DFT results

crystal; method; remark; activation energy from the adsorbed reactant [eV]
CHNH2(a) → NH2(a) + CH(a) at the Al-terminated Ni2Al3(10-11) surface; r2SCAN+rVV10//rev-vdW-DF2; the same calculation in rev-vdW-DF2 missed its lab check; 0.79